Within r2SCAN, tetragonal Nb-Pd-Bi compound NbPdBi (No. 139) is found to have an unscreened Drude ħω_p of 5.23 eV, a minimum unscreened plasma energy over polarizations of 2.59 eV, a lowest plasmon energy ħω_pl of 13.55 eV, a Q_LSP (−ε′/ε″) at 633 nm of 0.13, an opaque-surface solar absorptance α_sol of 39 % and a light transmittance τv of a 10 nm layer of 28 %.
monoclinic Mg-Pt compound MgPt2 (No. 12) was studied in r2SCAN, where its shear modulus equals 74.7 GPa, its E equals 197 GPa, its Poisson coefficient equals 0.32, its theoretical density equals 14.9 g cm⁻³, its bulk modulus (K) equals 178 GPa and its universal elastic anisotropy (AU) equals 0.57.
Sc4NiRh3 (P4/mmm) was studied in r2SCAN, where its ⟨q_Bader⟩(Sc) equals 1.55 e, its ⟨q_Bader⟩(Ni) equals -1.42 e and its ⟨q_Bader⟩(Rh) equals -1.60 e.
NbAuGa2 (P4/mmm) was studied in r2SCAN, where its ⟨q_Bader⟩(Nb) equals 0.95 e, its ⟨q_Bader⟩(Au) equals -1.04 e and its ⟨q_Bader⟩(Ga) equals 0.05 e.
Within r2SCAN, YMgPdZn (F-43m) is found to have a ⟨q_Bader⟩(Y) of 1.60 e, a ⟨q_Bader⟩(Mg) of 1.51 e, a ⟨q_Bader⟩(Pd) of -1.95 e and a ⟨q_Bader⟩(Zn) of -1.17 e.
Within r2SCAN+U+rVV10, Ca3FeCl8 (C222) is found to have a DOS effective mass md* of the conduction band of 10 m_0, an electron effective density of states (Nc) at 300 K of 8.2e+20 per cm³, an energy offset of the next same-spin conduction band of 0.00 eV, an energy separation to the opposite-spin conduction band minimum of 1.28 eV, a valence-band hole effective mass of 12 m_0 and a mdh* of 7.7 m_0.
Ca4PdCu3 (Pmm2) was studied in r2SCAN, where its 450 nm reflectance equals 49 %, its 550 nm reflectance equals 63 %, its 633 nm reflectance equals 64 % and its 650 nm reflectance equals 64 %.
triclinic C12H15N3O (No. 2) was studied in r2SCAN+rVV10, where its C24 equals 2.8 GPa, its C25 equals 1.0 GPa, its C26 equals 3.7 GPa, its C34 equals -0.1 GPa, its C35 equals 0.2 GPa and its C36 equals -0.1 GPa.
Within r2SCAN+rVV10, Pd2ZrTe3 (P21/m) is found to have an ε2^inter(3 eV) of 13 and an ε2^inter(5 eV) of 6.5.
Within r2SCAN+rVV10, Fr3As2Br9 (P-3m1) is found to have an atomic volume of 35 Å³/atom.
hexagonal titanium manganese selenide Ti6MnSe2 (No. 189) was studied in r2SCAN, where its principal EFG component Vzz at the Mn site equals 1.96 ×10²¹ V/m², its η of the EFG at Mn equals 0.00, its size of the Mn NMR quadrupolar coupling CQ equals 15.7 MHz, its highest-frequency Mn NQR line equals 4.70 MHz, its principal EFG component Vzz at the Se site equals -4.17 ×10²¹ V/m² and its η of the EFG at Se equals 0.00.
Within r2SCAN, orthorhombic cobalt germanide Co2Ge (No. 62) is found to have an incompressibility of 202 GPa.
AuSn4Sb (Cmcm) was studied in r2SCAN, where its ⟨q_Bader⟩(Au) equals -0.77 e, its ⟨q_Bader⟩(Sn) equals 0.21 e and its ⟨q_Bader⟩(Sb) equals -0.05 e.
Li2Sr2Ge3 (Cmcm) was studied in r2SCAN, where its mean Bader atomic volume of lithium equals 4.0 Å3, its mean Bader atomic volume of strontium equals 20.6 Å3 and its mean Bader atomic volume of germanium equals 38.2 Å3.
La2SbP (P4/mmm) was studied in r2SCAN+rVV10, where its occupied Sb 5p band centre relative to EF equals -1.71 eV, its P 3p orbital occupancy per atom equals 4.0 and its occupied P 3p band centre relative to EF equals -1.46 eV.
Within r2SCAN, monoclinic Ba-Ga-Sn compound Ba3Ga2Sn4 (No. 12) is found to have a mean Bader atomic volume of barium of 30.0 Å3, a mean Bader atomic volume of gallium of 23.8 Å3 and a mean Bader atomic volume of tin of 38.4 Å3.